Simulation summary

formula & symmetry & case & functional & result & expt. \\
\hline
Al5Rh4Ir & P4/m & - & DFT (PBE) & mean density of states in a window of roughly ±0.2 eV centred on EF 0.270 states/eV per atom & - \\
Rb4Si2GeCS2 & Cm & - & DFT (PBE) & mean atomic volume 29.0 Å³/atom & - \\
Sc2Ge2Se5 & P-3m1 & - & rVV10 & electron effective mass 0.24 m_0 & - \\
Co & Im-3m & - & DFT (PBEsol) & magnetic moment per atom 1.76 μ_B/atom & saturation moment per atom = 1.41 μB (bcc) \\
KLaHf2O6 & Fm-3m & - & HSEsol & calculated bandgap energy 4.55 eV & - \\
SnAsSe & - & 2D slab & HSE06@PBE & conduction band minimum below the vacuum level 3.82 eV & - \\
AlAg & R-3m & -1% uniaxial strain along [1-100] & DFT (PBEsol) & mean density of states in a window of roughly ±0.2 eV centred on EF 0.344 states/eV per atom; energy relative to the unstrained structure -0.076 meV per atom; tension-positive uniaxial stress -0.119 GPa & - \\
GaZnMg & I-4m2 & - & PET-MAD-S 1.6 (machine-learned potential) & softest optical mode frequency at q = 0 (negative if unstable) -32.09 cm^-1 & - \\